Calculated properties

NdCo₉Ga₄ (space group I4/mcm); DFT-r2SCAN; formation enthalpy -0.17 eV atom⁻¹
CaCo₂Ga₃ (space group Cmcm); DFT-r2SCAN; calculated band-gap energy 0.00 eV
Ag₂BeSnSe₄ (space group I4̄2m); r2SCAN+rVV10; crystal elongation from the Wulff construction 1; flatness of the Wulff polyhedron 1.03; surface area fraction of the dominant form on the equilibrium crystal shape 31 %; Wulff-shape surface energy Σγ_hkl A_hkl/ΣA_hkl 0.51 J m⁻²; formation energy of a 5 nm nanoparticle -0.301 eV atom⁻¹; sphericity of the Wulff shape 0.97
BaGeN2 (space group Pbca); DFT-r2SCAN; r2SCAN electronic dielectric constant 5.85
HfTiRh₂ (space group P4/mmm); DFT-r2SCAN; bulk modulus 199 GPa
Hf₃Si₂ (space group P4/mbm); DFT-PBEsol; mass density 11.19 g/cc; energy above the lowest-energy combination of other phases -23 meV atom⁻¹; DOS at the Fermi level 0.70 per eV per atom; vs measured: density = 10.92 g/cm³ (U3Si2 type)
LiZnGaSe₃ (space group Cm); G0W0@r2SCAN (with r2SCAN's spin-orbit coupling added); calculated smallest direct gap from G0W0 with spin-orbit coupling 2.93 eV; calculated G0W0+SOC direct–fundamental gap difference 0.00 eV
SrNi₂(PO₄)₂ (space group P1̄), V_O⁰, O-rich; r2SCAN+U; E_f 4.66 eV
FeNiSi (space group Pnma), (101) slab; DFT-r2SCAN; γ_surf 2.06 J m⁻²
Zr₇N₈ (space group P1̄), (2̄12) slab; DFT-r2SCAN (remark: on (−212), next to N and Zr); Ea(H₂* dissociation, r2SCAN) 0.52 eV; DFT-r2SCAN reaction barrier for H₂ dissociation starting from the free molecule and clean surface 0.388 eV; r²SCAN co-adsorption energy of adjacent H₂ fragments -0.16 eV; r2SCAN saddle-point energy for H₂ dissociation 0.39 eV
LaMg₄Al₂ (space group P4₂/mnm), (301) slab; DFT-r2SCAN; work function 3.55 eV
SnSi₇ (space group P4̄3m); DFT-r2SCAN; formation enthalpy 0.08 eV atom⁻¹
CaGe (space group Cmcm); r2SCAN+rVV10; net magnetic moment μ 0.00 μB/atom
chalcopyrite CuBSe₂, Be_B; derived from HSE06 and from a hydrogen-like model (on r2SCAN's band mass); distance from the dopant's acceptor transition level to the nearer of the VBM and CBM 0.07 eV
Ta11V4 (space group P42/mnm), (221) surface; DFT-r2SCAN; γ_surf 2.82 J m⁻²
Y3Pd2In3 (space group P-62m), (11-20) surface; DFT-r2SCAN; γ_surf 1.18 J m⁻²